| formula | symmetry | system | method | remark | result |
|---|---|---|---|---|---|
| zinc-blende GeC | F-43m | uniaxial [111] strain of +2.4% | LDA | doubtful: it includes the strain energy of another functional's geometry | strain energy 21.22 meV/atom |
| rhombohedral BiAlO3 | - | -2.25% equibiaxial strain in (0001) | r²SCAN | - | strain energy 16.06 meV/atom; ⟨σ∥⟩ (tension positive) -10.34 GPa |
| InAl7N8 | P4/mmm | +3% biaxial strain in the (001) plane, other dimensions held | PET-MAD-S 1.6 (machine-learned potential) | - | strain energy 26.45 meV/atom; ⟨σ∥⟩ (tension positive) 14.69 GPa |
| Ge9SnSi2 | Cm | +4.5% uniaxial strain along [010], other dimensions held | r²SCAN | - | strain energy 19.09 meV/atom; uniaxial stress σ (positive in tension) 5.852 GPa |
| L10 PtPd | - | -1.5% equibiaxial strain in (001) | EAM (force field) | - | strain energy 4.575 meV/atom; ⟨σ∥⟩ (tension positive) -3.339 GPa |
| willemite-II Si3N4 | - | -1% equibiaxial strain in (111) | GFN1-xTB (tight binding) | - | strain energy 2.855 meV/atom; ⟨σ∥⟩ (tension positive) -4.439 GPa |
| CaSrO4 | I422 | +1.5% uniaxial strain along [001] | vdW-DF2 | - | strain energy 2.029 meV/atom; uniaxial stress σ (positive in tension) 3.158 GPa |
| PtNiCu2 | C2/m | +3% equibiaxial strain in (010) | EAM (force field) | - | strain energy 16.91 meV/atom; ⟨σ∥⟩ (tension positive) 7.306 GPa |